Simulation summary

Fe2NpGe2 (I4/mmm)
functional: TASK
net magnetic moment μ: 1.8 μB per atom

Ir2TbGe2 (P4/nmm)
functional: mBEEF
net magnetic moment μ: 1.2 μB per atom

RhCo7 (Imm2)
functional: PBEsol
net magnetic moment μ: 1.5 μB per atom

VTi2O4(100) (Fdd2), thickness t = 4.7 Å
functional: HSE06
net magnetic moment μ: 0.1 μB per atom

monoclinic VTe2 (C2/m)
functional: LDA
net magnetic moment μ: 0.0 μB per atom

full-Heusler SnPd2Mn(110), thickness t = 6.7 Å
functional: r2SCAN+rVV10
net magnetic moment μ: 1.2 μB per atom

Mn2HoSi2 (I4/mmm)
functional: PBEsol+SOC
net magnetic moment μ: 1.4 μB per atom
observed: saturation moment per atom 1.33 μB (ThCr2Si2 type, powder, 4.2 K, at 20 kOe, Faraday method)

CoIrTiSi (F-43m)
functional: LDA
remark: not the ground state
net magnetic moment μ: 0.5 μB per atom

NaCuF3 (sodium copper trifluoride) (Pnma), (001) surface, thickness t = 10.7 Å
functional: SOGGA
net magnetic moment μ: 0.1 μB per atom

Ni4Pt5CoFe2 (P1)
functional: r2SCAN
net magnetic moment μ: 1.1 μB per atom

AmRbO2F2(11-20) (R-3m), thickness t = 8.5 Å
functional: LDA+U
net magnetic moment μ: 0.7 μB per atom

TlVF2, slab cut parallel to the (11-20) plane, roughly 10 angstroms thick, using the ordered phase's crystallographic axes, outermost thallium atoms replaced by gallium
functional: r2SCAN
net magnetic moment μ: 0.8 μB per atom

Mn2PbCl6(11-20) (P-31m), thickness t = 9.7 Å
functional: HSE06
net magnetic moment μ: 1.1 μB per atom

Ni9LuYMg (R3m)
functional: HSE06
remark: doubtful
net magnetic moment μ: 0.3 μB per atom

AlCoRhRu (P3m1)
functional: PBEsol
net magnetic moment μ: 0.5 μB per atom

Pd8Fe2Sb (C2/m)
functional: r2SCAN
net magnetic moment μ: 0.7 μB per atom

CoZrSi3(100) (Cmmm), thickness t = 3.8 Å
functional: HSE06
net magnetic moment μ: 0.4 μB per atom

cubic perovskite strontium manganite
functional: vdW-DF2
net magnetic moment μ: 0.6 μB per atom

Rb2CrCl4 (rubidium tetrachlorochromate(II)) (I4/mmm), (100) surface, thickness t = 5.0 Å
functional: PBEsol
net magnetic moment μ: 0.6 μB per atom

CrSeI (Pmmn)
functional: r2SCAN+rVV10
net magnetic moment μ: 1.0 μB per atom

FeNi3(11-20) (R-3m), thickness t = 7.4 Å
functional: PBEsol
net magnetic moment μ: 1.2 μB per atom

MoNbTaZrS8 (Pmm2)
functional: rVV10
remark: doubtful: two programs disagree under rVV10
net magnetic moment μ: 0.1 μB per atom

PdNiCo3Fe5 (Cm)
functional: r2SCAN
net magnetic moment μ: 2.2 μB per atom

VCa6S8 (Fm-3m)
functional: r2SCAN
net magnetic moment μ: 0.1 μB per atom

Cu2CoBr4 (I-42m), (101) surface, 4.9 Å film
functional: HSE06
net magnetic moment μ: 0.4 μB per atom

NiCl2 (nickel(II) chloride) (P63mc)
functional: r2SCAN+rVV10
net magnetic moment μ: 0.7 μB per atom

D019 Co3Pt (P63/mmc), (0001) surface, 8.2 Å film
functional: PBEsol
net magnetic moment μ: 1.4 μB per atom

CoCrO4 (Cmcm)
functional: r2SCAN
net magnetic moment μ: 0.2 μB per atom

Al4Ni3Ti(100) (I4/mmm), thickness t = 7.7 Å
functional: r2SCAN
net magnetic moment μ: 0.3 μB per atom

Pt2MnZr(100) (I4/mmm), thickness t = 12.0 Å
functional: PBEsol
net magnetic moment μ: 0.9 μB per atom

Co4Fe, slab cut parallel to the (0001) plane, ~8 Å slab cut parallel to the {111} planes of the cubic parent structure
functional: PBEsol
net magnetic moment μ: 1.9 μB per atom

CoCu3 (C2/m)
functional: PBEsol
net magnetic moment μ: 0.4 μB per atom